TiO2 [P3121]; DFT-PBE (remark: doubtful: it includes the strain energy of another functional's geometry); energy relative to the P6222 structure: 0.04 meV/atom